Computed values

HSE06 ΔSCF predicts that an Al atom (bonded to 3 O at 1.80 to 1.88 Å and 1 C at 1.99 Å; 3.1 Å from the defect's centre; 0.9 Å into the amorphous Al2O3 from the interface at the C face (000-1) of 4H-SiC) at a C dangling bond (backed by three Si) (charge 0; spin moment 1 μB; 1.1 Å into the 4H-SiC from the interface at the C face (000-1) of 4H-SiC) in a stack of Al2O3 on 4H-SiC(0001) (remark: atoms' shifts narrowly missed their lab check; one small model of the interface; the mean of any spin-split line; the frozen core made Al's shifts 12% off in test molecules) has a core-level Al 2p binding-energy shift (relative to the same atom without the defect) of -0.05 eV.
r2SCAN ΔSCF gives vanadium replacing Al in corundum (Al2O3) (charge +2, atom: Al with 6 O at 1.81 to 2.09 Å, 2.9 Å from the defect) (remark: such values missed their lab check, which had only other elements) a core-level Al 2p binding-energy shift (relative to the perfect crystal) of 0.87 eV, an initial-state part of the Al 2p shift (relative to the perfect crystal) of 0.93 eV and a final-state (screening) part of the Al 2p shift (relative to the perfect crystal) of -0.06 eV.
HSE06 ΔSCF on r2SCAN geometries predicts that Hg replacing Al in wurtzite AlN (charge -1, atom: Al with 4 N at 1.83 to 1.91 Å, 3.1 Å from the defect) (remark: such values missed their lab check, which had only other elements) has a core-level Al 2p binding-energy shift (relative to the perfect crystal) of -0.66 eV.
PBEsol ΔSCF on HSE06 geometries gives an Al atom (bonded to 1 H at 1.62 Å, 3 O at 1.77 to 2.10 Å and 1 Si at 2.43 Å; bonded to the added H; 2.1 Å into the amorphous Al2O3 from the interface) at an O vacancy with added H (charge -1; 1.2 Å into the amorphous Al2O3 from the interface) in a stack of amorphous Al2O3 film on amorphous SiO2 (remark: atoms' shifts narrowly missed their lab check; one small model of the interface; atoms move off their sites; the frozen core made Al's shifts 12% off in test molecules) a core-level Al 2p binding-energy shift (relative to the mean line inside the amorphous Al2O3 without the defect) of -1.65 eV, an initial-state part of the Al 2p shift (relative to the mean line inside the amorphous Al2O3 without the defect) of -1.27 eV and a final-state (screening) part of the Al 2p shift (relative to the mean line inside the amorphous Al2O3 without the defect) of -0.38 eV.